We ran r2SCAN on HSE06 geometries on Nb on Hf's site next to interstitial F in monoclinic HfO2 (P21/c) (charge -1, spin 1/2, about C1 symmetry, nucleus: O with 3 Hf at 2.16 to 2.28 Å and 1 Nb at 2.18 Å, 2.18 Å from the atom with the most spin) (remark: in a test radical the isotropic part was over 25% off the all-electron value) and found that its ¹⁷O hyperfine coupling (Axx + Ayy + Azz)/3 is -3.01 MHz and its anisotropic ¹⁷O hyperfine coupling constant b (A∥ = a + 2b) is -4.25 MHz.
We ran r2SCAN molecular dynamics on one impact of a neutral 25 eV Ar atom on ZrO2(-111) (monoclinic, clean surface) (normal incidence, aimed 0.1 Å from the highest Zr atom, on a line passing 1.71 Å from O at the top and 0.10 Å from Zr 0.9 Å below the top, slab at 0 K, depth measured below the host's highest atom, negative above it) (remark: one trajectory, not a mean) and found that its E_kin,slab(t = 1.2 fs) is 0.00 eV, its E_kin,slab(t = 7.1 fs) is 0.00 eV, its E_kin,slab(t = 13 fs) is 0.00 eV, its E_kin,slab(t = 18.9 fs) is 0.03 eV, its E_kin,slab(t = 24.9 fs) is 0.43 eV and its E_kin,slab(t = 30.2 fs) is 4.72 eV.
We ran r2SCAN meta-GGA on an In atom (bonded to 5 O; to 6 O without the defect; 2.97 Å from the defect) at an O vacancy holding one H (charge -1; as H on metal; the missing O was bonded to 1 In, 2 Ga and 1 Zn; nearest metals Ga at 1.6 Å, Ga at 1.8 Å, Zn at 2.5 Å, In at 2.8 Å and Ga at 3.3 Å) in amorphous multicomponent oxide with In, Ga and Zn cations in a mole ratio of 2:3:1 (remark: not checked against measurements; a learned potential made the glass; metals trap two of the electrons, and in HSE06 such forms are almost never as stable as charge +1; without the cell's charged background, about 0.2 eV higher per unit of positive charge; with the core hole its sign may differ) and found that its ΔEB(In 1s, initial state) with respect to the pristine-film In average is -0.03 eV and its initial-state contribution to the In 1s binding energy shift, referenced to the same atom with no defect present is 0.24 eV.
When rhenium incorporated on the lithium sublattice (Re_Li) in rhombohedral lithium niobate (R3c, no. 161) (dopant-favourable growth limit, (Δμ_Re, Δμ_Li) = (0, -2.56) eV with respect to the elements) is calculated with r2SCAN with HSE06 band edges (remark: not checked against measurements), the formation energy E_f of the defect with charge +4 for a Fermi level at the top of the valence band is -11.43 eV, the formation energy E_f of the defect with charge +3 for a Fermi level at the top of the valence band is -8.89 eV, the formation energy E_f of the defect with charge +2 for a Fermi level at the top of the valence band is -5.40 eV, the formation energy E_f of the defect with charge +1 for a Fermi level at the top of the valence band is -1.61 eV, the formation energy E_f of the defect with charge 0 for a Fermi level at the top of the valence band is 2.03 eV and the defect formation energy at mid-gap is -1.37 eV.
When the N-terminated (10-11) surface of epsilon-phase TaN containing one Mg-on-Ta point defect at a depth of 0.9 Å is calculated with RPBE on rescaled rev-vdW-DF2 geometries (remark: the same calculation in rev-vdW-DF2 missed its lab check on pure metals), the substitutional formation energy E_form (Mg supplied by solid magnesium, Ta removed to solid tantalum) is 0.75 eV and the segregation energy relative to the equivalent site 3.3 Å below the surface (negative if this site is favored) is -1.09 eV.
We ran r2SCAN+rVV10 on the reaction H(surface) + 1/2 F2(g) → F(surface) + 1/2 H2(g) on diamond(111), with one H on each top C atom, after replacing 4.6 H per nm² by F (0.88 nm² cell) (remark: this method missed its lab check on metals) and found that its average reaction energy from zero to this coverage is -2.17 eV.
We ran rev-vdW-DF2 on the band of the rock of CH3 bonded to N (the 2nd highest in wavenumber of 3 such; one mode per cell) at the reacting site after the step SiMe3(NMe2) → SiMe3* + NMe2* on GaN(10-10) (bare) (in-plane cell area of 1.0 nm²) (remark: not checked against measurements; the product may have lower forms) and found that its infrared intensity per cell for polarization perpendicular to the surface is 0.0 km/mol.
When gaseous S(NEtMe)2⁻ (doublet, in loosely held pieces, anion of: bis(ethylmethylamido)sulfur) is calculated with ωB97X-D3(BJ) (remark: the ion is at best metastable), the smallest S–N separation is 1.766 Å.